{"compound": "V3P", "space_group": "I-4", "method": "r2SCAN", "field gradient Vzz (P) [×10²¹ V/m²]": 2.70, "field gradient's asymmetry (P)": 0.49}
{"compound": "NbVSn", "space_group": "I4mm", "method": "r2SCAN", "field gradient Vzz (Nb) [×10²¹ V/m²]": -2.20, "field gradient's asymmetry (Nb)": 0.00, "quadrupole coupling size (Nb) [MHz]": 17.0, "highest NQR line (Nb) [MHz]": 2.84, "field gradient Vzz (V) [×10²¹ V/m²]": -1.20, "field gradient's asymmetry (V)": 0.00}
{"compound": "RbK2Ag3P2", "space_group": "R-3m", "method": "r²SCAN+rVV10", "field gradient Vzz (Rb) [×10²¹ V/m²]": -2.13, "field gradient's asymmetry (Rb)": 0.00, "quadrupole coupling size (Rb) [MHz]": 6.89, "highest NQR line (Rb) [MHz]": 3.45, "field gradient Vzz (K) [×10²¹ V/m²]": 0.36, "field gradient's asymmetry (K)": 0.00}
{"compound": "monoclinic chromium trichloride", "method": "r²SCAN+U+rVV10", "field gradient Vzz (Cr) [×10²¹ V/m²]": 0.27, "field gradient's asymmetry (Cr)": 0.04, "quadrupole coupling size (Cr) [MHz]": 0.988, "highest NQR line (Cr) [MHz]": 0.494}
{"compound": "Sc2Cr2Ge2C", "space_group": "C2/m", "method": "r2SCAN", "field gradient Vzz (C) [×10²¹ V/m²]": -2.90, "field gradient's asymmetry (C)": 0.41}
{"compound": "Ni4GaGe3", "space_group": "Pmc21", "method": "r2SCAN", "field gradient Vzz (Ga) [×10²¹ V/m²]": 6.88, "field gradient's asymmetry (Ga)": 0.96, "quadrupole coupling size (Ga) [MHz]": 28.5, "highest NQR line (Ga) [MHz]": 16.3}
{"compound": "La2RhPtIn4", "space_group": "Amm2", "method": "r2SCAN", "field gradient Vzz (Rh) [×10²¹ V/m²]": 12.4, "field gradient's asymmetry (Rh)": 0.38}
{"compound": "La6Ge2PN", "space_group": "P21/c", "method": "r²SCAN+rVV10", "field gradient Vzz (N) [×10²¹ V/m²]": 0.46, "field gradient's asymmetry (N)": 0.43, "quadrupole coupling size (N) [MHz]": 0.226, "highest NQR line (N) [MHz]": 0.194}